DFT results

crystal; space group; theory; formation energy from the elements [eV/atom]; measured
Nb₅Ir₄Ga; P4/mmm; r2SCAN; -0.54; -
NaCeTi₂O₆; R32; r2SCAN+U; -3.31; -
CrN; Pmmn; r2SCAN; -0.58; CrN (Fm-3m): formation enthalpy -117.15 kJ/mol (single crystal, 298.15 K, equilibrium nitrogen pressures)
HgVCl3; P-1; r2SCAN+U+rVV10; -1.16; -
Sr₂ZnGa; P4/mmm; r2SCAN; -0.28; -
BaZnSn₂; Cmcm; r2SCAN; -0.54; -
Cu₇GaAl₄; P1̄; r2SCAN; -0.18; -
ordered Rb₀.₂₅K₀.₇₅Cl; Pm3̄m; r2SCAN+rVV10; -2.28; -
K₃Cd₂RhO₆; C2/m; r2SCAN; -1.28; -
K₃AgCr₂O₈; P3̄m1; r2SCAN; -1.91; -
RbTlRuBr₆; P312; r2SCAN+rVV10; -0.83; -
C₁₃H₁₂S₂; P2₁2₁2; r2SCAN+rVV10; 0.01; -
NbRh₆Sn; P4/mmm; r2SCAN; -0.45; -
FrNiVF₆; Imma; r2SCAN+U; -2.93; -
NaCeBe₂H₈; R3̄; r2SCAN; -0.36; -
Dy₃Ru₂Ge₃; Cmcm; r2SCAN; -0.86; -
Y₄Ru₃Au; P4/mmm; r2SCAN; -0.48; -
RbGa₂I₈; C2/m; r2SCAN+rVV10; -0.64; -
KNa₂SbSe₄; I4̄2m; r2SCAN+rVV10; -0.92; -
Sc2NiGa3; Cm; r2SCAN; -0.67; -
RhAgZn₆; Pmm2; r2SCAN; -0.19; -
Ca₆MgAg; I4/mmm; r2SCAN; -0.06; -
BiSc₄TeSe₂; P2/m; r2SCAN; -1.42; -
Ag₄CoF₇; P1̄; r2SCAN+U; -1.49; -
Tl₄PbU₃O₁₂; Im3̄m; r2SCAN; -2.39; -
RbMnPS4; I4/mcm; r2SCAN+rVV10; -0.81; -
CaCuAs₂O₇; P2₁/c; r2SCAN+U; -1.80; -
CsMo₆Se₇; R3̄; r2SCAN; -0.75; -
Na₃Sr₂YbBi₃; Amm2; r2SCAN+rVV10; -0.86; -
Cs₂PuO₂Cl₄; C2/m; r2SCAN+rVV10; -2.38; -
Y₈BTe₄S₃; R3̄m; r2SCAN+rVV10; -1.76; -
Nb3Mo2Ir; Cmmm; r2SCAN; -0.31; -